{"formula": "ZrSiC₂", "sg": "P6₃mc, No. 186", "xc": "DFT (PBEsol)", "formation energy from the elements [eV/atom]": 0.00}
{"formula": "MgZrNi₂", "sg": "Amm2, No. 38", "xc": "vdW-DF-cx", "mean atomic volume [Å³ per atom]": 15.7}
{"formula": "rock-salt scandium monoselenide", "case": "+2% biaxial strain in the (001) plane", "xc": "GW (G₀W₀@PBEsol)", "near-Fermi-level density of states (DOS, window half-width ≈ 0.2 eV) [states/eV per atom]": 0.600, "Fermi-surface average of vF [10⁵ m/s]": 6.794}
{"formula": "InGa2BSb3P", "sg": "Cm", "case": "+2% biaxial strain in the (010) plane", "xc": "DFT (PBEsol)", "lowest zone-center optical phonon frequency (negative if imaginary) [1/cm]": 36.59}
{"formula": "IrRhCdGa", "sg": "F4̄3m, No. 216", "xc": "hybrid DFT (HSE06)", "lowest zone-center optical phonon frequency (negative if imaginary) [1/cm]": 150.8}
{"formula": "NbIr", "sg": "P2/m, No. 10", "xc": "DFT (LDA)", "near-Fermi-level density of states (DOS, window half-width ≈ 0.2 eV) [states/eV per atom]": 0.972}
{"formula": "NbVCo₂Sb₂", "sg": "P4̄m2, No. 115", "xc": "MACE-MPA-0 (machine-learned potential)", "lowest zone-center optical phonon frequency (negative if imaginary) [1/cm]": 96.75}
{"formula": "AgBi₃Se₆", "sg": "P1̄, No. 2", "xc": "MACE-MPA-0 (machine-learned potential)", "formation energy from the elements [eV/atom]": -0.23}
{"formula": "CaAgLaGa", "sg": "F4̄3m, No. 216", "xc": "OFR2", "mean atomic volume [Å³ per atom]": 25.2}
{"formula": "LiSbTe₂", "sg": "R3̄m, No. 166", "xc": "HLE17", "conduction-band effective mass [m₀]": 0.22}
{"formula": "VPd₂", "sg": "Immm, No. 71", "case": "-0.8% uniaxial strain along [001]", "xc": "DFT (r2SCAN)", "remark": "without LO-TO splitting", "highest optical phonon frequency at Γ [1/cm]": 226}
{"formula": "Rb2CdZrO4", "sg": "I-4", "xc": "DFT (r2SCAN)", "lowest zone-center optical phonon frequency (negative if imaginary) [1/cm]": 62.64}